Simulation summary

r2SCAN+rVV10 run on hexagonal zirconium(II) oxide, +3.6% shear, axes [0001] and [1-100] finished: DOS within ~0.2 eV of E_F = 0.030 states/eV per atom, strain energy = 7.409 meV/atom, shear stress σ_s = 5.155 GPa
r2SCAN meta-GGA run on monoclinic sodium europium bismuth sulfide (Na3Eu2BiS6) (space group C2/m) finished: volume = 24 A^3/atom
DFT (PBEsol) run on trigonal YAgSeS (space group P3m1), (0001) biaxial strain, ε_∥ = +1%, ε_⊥ = 0 finished: lowest q = 0 optical phonon frequency ν_opt (minus sign if imaginary) = 17.53 cm⁻¹, average ε_∞ = 8.010, long-wavelength index of refraction (isotropic average) = 2.830, n_e − n_o = -0.071
HSE06 hybrid DFT run on BaAg2SnS2Se2 (space group C2), +1% biaxial strain in the (001) plane finished: lowest q = 0 optical phonon frequency ν_opt (minus sign if imaginary) = 34.99 cm⁻¹
r2SCAN meta-GGA run on trigonal rubidium lithium rhodium bromide (Rb2LiRhBr6) (space group P-3m1), uniaxial [11-20] strain of +3%, laterally clamped finished: mean nearest-neighbour distance = 2.744 Å, shortest Rb nearest-neighbour distance = 3.591 Å, longest Rb bond length in the first coordination shell = 3.804 Å
DFT-LDA run on CoGa (space group P213) finished: total magnetic moment per atom = 0.0 μ_B/atom
HSE06 hybrid DFT run on rhombohedral Pb4CdSTe4 (space group R3m), +2.4% shear, axes [11-20] and [1-100] finished: mean nearest-neighbour distance = 3.052 Å, shortest Pb nearest-neighbour distance = 2.935 Å, longest Pb bond length in the first coordination shell = 3.324 Å
HSE06 hybrid DFT run on MgHgZn2Se4 (space group P-4m2), -4.5% biaxial strain in the (001) plane finished: lowest q = 0 optical phonon frequency ν_opt (minus sign if imaginary) = 26.42 cm⁻¹
PET-OMat-S (machine-learned potential) run on trigonal sodium iridium sulfide (NaIrS2) (space group P3m1) finished: lowest q = 0 optical phonon frequency ν_opt (minus sign if imaginary) = 102.0 cm⁻¹
r2SCAN meta-GGA run on cubic potassium silver zirconium selenide (KAg3ZrSe4) (space group P-43m), [110] axis strained uniaxially by -0.8% finished: lowest q = 0 optical phonon frequency ν_opt (minus sign if imaginary) = 36.13 cm⁻¹
r2SCAN meta-GGA run on orthorhombic W2N (ditungsten nitride) (space group Pmmn) finished: λ_ep = 0.484, electron MFP at 300 K = 5.288 nm
HSE06 hybrid DFT run on monoclinic silver tin fluoride (Ag3SnF7) (space group Cm), at p = 4 GPa finished: theoretical band-gap energy = 2.5 eV
LDA+SOC run on tetragonal Ca2SeTe (space group P4/mmm) finished: theoretical minimum direct band gap = 1.354 eV
SCAN run on orthorhombic Sr2ZnHg3Al4 intermetallic (space group Amm2) finished: DOS within ~0.4 eV of E_F = 0.319 states/eV per atom
r2SCAN+rVV10 run on rhombohedral Ga4SeTe5 (space group R-3m), using the Sb4SeTe5 cell parameters finished: DOS within ~0.2 eV of E_F = 0.605 states/eV per atom
rVV10 run on trigonal Ge5SnS5Te (space group P3m1), -3.6% isotropic strain within the (0001) plane finished: cell parameter a = 3.703 Å, unit cell dimension c = 24.78 Å, D_calc = 4.344 g/cm³, mean nearest-neighbour distance = 2.596 Å, shortest Sn nearest-neighbour distance = 2.990 Å, longest Sn bond length in the first coordination shell = 2.990 Å
vdW-DF-cx run on orthorhombic MoCu intermetallic (space group Amm2), using the MoAg cell parameters finished: DOS within ~0.2 eV of E_F = 0.757 states/eV per atom
r2SCAN meta-GGA run on orthorhombic Ge3TiO8 (space group Pmmm) finished: bulk modulus B = 245 GPa
r2SCAN meta-GGA run on cubic Mg3Cd intermetallic (space group Pm-3m) finished: heat of formation = -0.1 eV per atom [experimental value: Mg3Cd (D019, P63/mmc): formation enthalpy -0.058 eV/atom]
HSE06 hybrid DFT run on tetragonal AgInGa4Te4Se4 (space group P-42m) finished: volume = 29 A^3/atom
PET-OMat-S (machine-learned potential) run on Sn5S2Se2Te (space group R3m), +2.4% biaxial strain in the (10-10) plane, other dimensions held finished: strain energy = 7.021 meV/atom, mean in-plane stress (negative in compression) = 1.521 GPa
HSE03 run on trigonal BeS (beryllium sulphide) (space group P-3m1) finished: theoretical minimum direct band gap = 5.531 eV
PET-OMAD-S (machine-learned potential) run on hexagonal Na3Sr3P2Sb (space group P-62m) finished: bulk modulus B = 35 GPa
DFT (PBEsol) run on orthorhombic Au6LiAg intermetallic (space group Cmmm), [010] axis strained uniaxially by -1.5% finished: DOS within ~0.2 eV of E_F = 0.280 states/eV per atom, strain energy = 0.575 meV/atom, σ (uniaxial, tension positive) = -0.791 GPa